Computed values

Task: estimate the CCSD(T)//ωB97X-D3(BJ) result for the gas-phase oxidative addition IrCp + CH4 → IrH(CH3)Cp (remark: the same calculation in ωB97M-V missed its lab check on activation energies; DFT didn't confirm the whole path; strong spin-orbit coupling is left out; its basis overbinds saddles with such heavy atoms, so the barrier is probably too low).
Answer: transition-state enthalpy at 298 K (relative to the separated reactants, triplet path, step 2 of 2) -75.8 kJ/mol

Task: estimate the PW6B95-D3(BJ)//ωB97X-D3(BJ) result for the gas-phase reaction Al(CH3CH(CH3)O)(CH3)2 + Si(OH)3(Si(OH)3) → Al(CH3CH(CH3)O)(Si(OH)3)(CH3) + Si(OH)3(CH3) (second reactant: a molecular model of an oxygen vacancy, which is an Si-Si bond; surface modeled: silica) (remark: not checked against measurements; another of the model's groups binds in the highest saddle, which may lie too low; a lower saddle may exist).
Answer: transition-state enthalpy at 298 K (relative to the separated reactants, singlet path, step 2 of 2) -38.5 kJ/mol

Task: estimate the PW6B95-D3(BJ)//ωB97X-D3(BJ) result for the gas-phase protolysis Mo((CH3)3CN)2Cl2 + N2H4 → Mo((CH3)3CN)2(NH2NH)Cl + HCl (remark: the same calculation in ωB97M-V missed its lab check on activation energies).
Answer: transition-state enthalpy at 298 K (relative to the separated reactants, singlet path, step 2 of 2) 24.0 kJ/mol

Task: estimate the ωB97M-V//ωB97X-D3(BJ) result for the ligand-exchange pathway from Co(CH₂CHCH₂)(CO)₃ + TiCl₄ to CoCl(CO)₃ + Ti(CH₂CHCH₂)Cl₃ in the gas phase (remark: not checked against measurements).
Answer: transition-state enthalpy at 298 K (relative to the separated reactants, singlet path, step 1 of 2) 81.6 kJ/mol

Q: What does PW6B95-D3(BJ)//ωB97X-D3(BJ) give for the gas-phase protolysis Pt(CH3)2(cod) + PH3 → Pt(CH3)(PH2)(cod) + CH4 (cod: 1,5-cyclooctadiene) (remark: the same calculation in ωB97M-V missed its lab check on activation energies)?
A: The transition-state enthalpy at 298 K (relative to the separated reactants, singlet path, step 1 of 2) is 91.6 kJ/mol.

Q: What does r2SCAN-D4//ωB97X-D3(BJ) give for the ligand-exchange pathway from NbBr₅ + BCl₃ to NbBr₄Cl + BBrCl₂ in the gas phase (remark: not checked against measurements)?
A: The transition-state enthalpy at 298 K (relative to the separated reactants, singlet path, step 2 of 2) is 18.6 kJ/mol.

Q: What does r2SCAN-D4//ωB97X-D3(BJ) give for the gas-phase ligand exchange Hf(N(CH3)2)3Cp + Al(CH3)3 → Hf(N(CH3)2)2(CH3)Cp + Al(N(CH3)2)(CH3)2 (remark: not checked against measurements; the saddle lies below the separated products; part of the path wasn't followed, so the barrier may be higher)?
A: The transition-state enthalpy at 298 K (relative to the separated reactants, singlet path) is -15.8 kJ/mol.

Q: What does PBE0-D3(BJ)//ωB97X-D3(BJ) give for the gas-phase protolysis Sc(Me-amd)Cp2 + HCl → ScCp2Cl + HMe-amd (HMe-amd: N,N'-dimethylacetamidine, Me-amd: N,N'-dimethylacetamidinate) (remark: the same calculation in ωB97M-V missed its lab check on activation energies)?
A: The transition-state enthalpy at 298 K (relative to the separated reactants, singlet path, step 2 of 2) is -18.4 kJ/mol.

Task: estimate the ωB97M-V//ωB97X-D3(BJ) result for the gas-phase ligand exchange Pt(acac)2 + SiH(CH3)3 → PtH(acac) + Si(CH3)3(OC(CH3)(CHC(CH3)(O))) (acac: acetylacetonate) (remark: not checked against measurements).
Answer: transition-state enthalpy at 298 K (relative to the separated reactants, singlet path, step 1 of 2) 99.4 kJ/mol

Task: estimate the r2SCAN-D4//ωB97X-D3(BJ) result for the gas-phase protolysis SiBr(NH2)3 + NH3 → Si(NH2)4 + HBr (remark: the same calculation in ωB97M-V missed its lab check on activation energies).
Answer: transition-state enthalpy at 298 K (relative to the separated reactants, singlet path, step 1 of 2) 45.3 kJ/mol

Task: estimate the PBE0-D3(BJ)//ωB97X-D3(BJ) result for the ligand-exchange pathway from TaH(CH₃)₂Cl₂ + AlH₃ to TaH₂(CH₃)Cl₂ + AlH₂(CH₃) in the gas phase (remark: not checked against measurements).
Answer: transition-state enthalpy at 298 K (relative to the separated reactants, singlet path, step 2 of 2) -43.7 kJ/mol

Task: estimate the PBE0-D3(BJ)//ωB97X-D3(BJ) result for the gas-phase reaction RuCp2 + Si(OCH3)(OSiH3)3 → Ru(CH3O)Cp + Si(OSiH3)3(cyclo[CHCHCHCHCH]) (second reactant: a molecular model of a methoxy group; surface modeled: silica) (remark: not checked against measurements; another of the model's groups binds in the highest saddle, which may lie too low; a lower saddle may exist).
Answer: transition-state enthalpy at 298 K (relative to the separated reactants, singlet path, step 2 of 2) 289.3 kJ/mol

Task: estimate the PW6B95-D3(BJ)//ωB97X-D3(BJ) result for the gas-phase protolysis MoCp2Cl2 + HI → MoCpCl2I + CpH (remark: the same calculation in ωB97M-V missed its lab check on activation energies).
Answer: transition-state enthalpy at 298 K (relative to the separated reactants, singlet path, step 2 of 2) 119.5 kJ/mol

Task: estimate the PW6B95-D3(BJ)//ωB97X-D3(BJ) result for gas-phase NH₃ addition to MoO₂(acac)2 forming Mo(NH₂O)(acac)2(OH) (acac: acetylacetonate) (remark: not checked against measurements; DFT didn't confirm the whole path; part of the path wasn't followed, so the barrier may be higher).
Answer: transition-state enthalpy at 298 K (relative to the separated reactants, singlet path, step 1 of 2) 237.4 kJ/mol

Task: estimate the PW6B95-D3(BJ)//ωB97X-D3(BJ) result for the ligand-exchange pathway from NbI₅ + TiCl₄ to NbClI₄ + TiCl₃I in the gas phase (remark: not checked against measurements).
Answer: transition-state enthalpy at 298 K (relative to the separated reactants, singlet path, step 1 of 2) -29.0 kJ/mol

Task: estimate the r2SCAN-D4//ωB97X-D3(BJ) result for the gas-phase ligand exchange Rh(EtCp)(chd) + Al(CH3)3 → Rh(CH3)(chd) + Al(EtCp)(CH3)2 (chd: 1,3-cyclohexadiene) (remark: not checked against measurements).
Answer: transition-state enthalpy at 298 K (relative to the separated reactants, singlet path, step 1 of 2) 44.6 kJ/mol

Task: estimate the PBE0-D3(BJ)//ωB97X-D3(BJ) result for the gas-phase ligand exchange TiCpCl3 + Al(CH3)3 → Ti(CH3)Cl3 + Al(CH3)2Cp (remark: not checked against measurements; a lower saddle may exist).
Answer: transition-state enthalpy at 298 K (relative to the separated reactants, singlet path, step 1 of 2) 139.4 kJ/mol

Q: What does PBE0-D3(BJ)//ωB97X-D3(BJ) give for the gas-phase ligand exchange TaF5 + BBr3 → TaBrF4 + BBr2F (remark: not checked against measurements; part of the path wasn't followed, so the barrier may be higher)?
A: The transition-state enthalpy at 298 K (relative to the separated reactants, singlet path) is -4.2 kJ/mol.

Task: estimate the r2SCAN-D4//ωB97X-D3(BJ) result for the ligand-exchange pathway from SnCl₂ + BBr₃ to SnBrCl + BBr₂Cl in the gas phase (remark: not checked against measurements).
Answer: transition-state enthalpy at 298 K (relative to the separated reactants, singlet path, step 2 of 2) -29.3 kJ/mol

Q: What does PW6B95-D3(BJ)//ωB97X-D3(BJ) give for vapor-phase SiF₂ insertion into a bond of MoBr₄ producing Mo(SiBrF₂)Br₃ (remark: the same calculation in ωB97M-V missed its lab check on activation energies; a lower saddle may exist)?
A: The transition-state enthalpy at 298 K (relative to the separated reactants, triplet path, step 2 of 2) is -71.4 kJ/mol.

Task: estimate the ωB97M-V//ωB97X-D3(BJ) result for the gas-phase ligand exchange BBr3 + Al(CH3)2Cl → BBr2Cl + Al(CH3)2Br (remark: not checked against measurements).
Answer: transition-state enthalpy at 298 K (relative to the separated reactants, singlet path, step 1 of 2) -21.8 kJ/mol

Q: What does ωB97M-V//ωB97X-D3(BJ) give for the gas-phase ligand exchange Rh(C2H4)2(acac) + GeH4 → RhH(C2H4)2 + GeH3OC(CH3)(CHC(CH3)(O)) (acac: acetylacetonate) (remark: not checked against measurements; a far lower saddle may exist)?
A: The transition-state enthalpy at 298 K (relative to the separated reactants, singlet path, step 1 of 2) is 33.5 kJ/mol.

Task: estimate the PW6B95-D3(BJ)//ωB97X-D3(BJ) result for the gas-phase reaction CoCp(CO)2 + SiF(OSiH3)3 → CoF(CO)2 + Si(OSiH3)3(cyclo[CHCHCHCHCH]) (second reactant: a molecular model of a fluoride; surface modeled: silica) (remark: not checked against measurements; another of the model's groups binds in the highest saddle, which may lie too low).
Answer: transition-state enthalpy at 298 K (relative to the separated reactants, triplet path, step 1 of 2) 147.8 kJ/mol

Q: What does r2SCAN-D4//ωB97X-D3(BJ) give for the gas-phase ligand exchange TaH3Cp2 + AlCl3 → TaH3CpCl + AlCpCl2 (remark: not checked against measurements)?
A: The transition-state enthalpy at 298 K (relative to the separated reactants, singlet path, step 2 of 2) is 65.4 kJ/mol.

Q: What does ωB97M-V//ωB97X-D3(BJ) give for the gas-phase ligand exchange Rh(C2H4)2(acac) + SiH3N(CH3)2 → Rh(N(CH3)2)(C2H4)2 + SiH3OC(CH3)(CHC(CH3)(O)) (acac: acetylacetonate) (remark: not checked against measurements)?
A: The transition-state enthalpy at 298 K (relative to the separated reactants, singlet path, step 1 of 2) is 48.1 kJ/mol.